Calculated properties

| formula | case | theory | remark | adsorption energy (negative if bound) [eV] |
|---|---|---|---|---|
| YCp3 adsorbed on α-cristobalite SiO2(101) with 4.9 single silanols per nm² | 0.61 intact molecules per nm² | HSE06-D3//r2SCAN+rVV10 | the same calculation in r2SCAN+rVV10 missed its lab check | -1.50 |